WO$_3$(001) (monoclinic, clean surface), ordered monolayer of the amine C8H19N (R-NH2 → RNH2*, R = octyl), coverage 3.69 molecules nm⁻², 2 per surface cell
functional: rev-vdW-DF2
remark: not checked against measurements
energy of reaction per attached molecule starting from the unfunctionalised substrate and the gas (negative if downhill): -2.11 eV
SAM formation energy per area vs the unfunctionalized surface and gas-phase precursor (favorable when negative): -7.8 eV/nm²

TiO$_2$(101) (anatase, clean surface), ordered monolayer of the thiol C11H22S (R-SH → RS* + H*, R = undec-10-enyl, H* on a surface anion), coverage 5.17 molecules nm⁻², 2 per surface cell
functional: optB88-vdW on rev-vdW-DF2 geometries
remark: not checked against measurements; protons moved, so the layer isn't quite the equation's product
energy of reaction per attached molecule starting from the unfunctionalised substrate and the gas (negative if downhill): -1.95 eV

pristine (111) face of Cu$_2$O, ordered monolayer of the carboxylic acid C12H24O3 (R-COOH → RCOO* + H*, R = 11-hydroxyundecyl, H* on a surface anion), coverage 3.23 molecules nm⁻², 1 per surface cell
functional: BEEF-vdW on rev-vdW-DF2 geometries
remark: not checked against measurements; a non-stoichiometric surface may be more stable; protons moved, so the layer isn't quite the equation's product; includes a rearrangement of the surface
energy of reaction per attached molecule starting from the unfunctionalised substrate and the gas (negative if downhill): -2.07 eV

bare Ta(110), ordered monolayer of the phosphonic acid C8H19O3P (R-PO(OH)2 → RPO3H* + ½ H2, R = octyl), 3.72 molecules per nm², 2 per cell
functional: rev-vdW-DF2
remark: not checked against measurements
energy of reaction per attached molecule starting from the unfunctionalised substrate and the gas (negative if downhill): -3.52 eV
SAM formation energy per area vs the unfunctionalized surface and gas-phase precursor (favorable when negative): -13.1 eV/nm²
work function of the unfunctionalized surface: 5.02 eV